Computed values

Am1 Ir1 O6 Ra2 in Fm-3m / r2SCAN / Im ε_inter at ħω = 3 eV 1.9 / Im ε_inter at ħω = 5 eV 1.0
RhIrZn2 in Cm / r2SCAN / Im ε_inter at ħω = 0.5 eV 39 / Im ε_inter at ħω = 0.75 eV 38 / Im ε_inter at ħω = 1 eV 34 / Im ε_inter at ħω = 1.25 eV 35 / Im ε_inter at ħω = 1.5 eV 33 / Im ε_inter at ħω = 2 eV 27
Cu2Au6Zn in C2/m / r2SCAN / Im ε_inter at ħω = 3 eV 8.0 / Im ε_inter at ħω = 5 eV 4.9
Ga1 Mg1 Zn3 in P2_1/m / r2SCAN / Im ε_inter at ħω = 0.5 eV 72 / Im ε_inter at ħω = 0.75 eV 82 / Im ε_inter at ħω = 1 eV 69 / Im ε_inter at ħω = 1.25 eV 67 / Im ε_inter at ħω = 1.5 eV 59 / Im ε_inter at ħω = 2 eV 43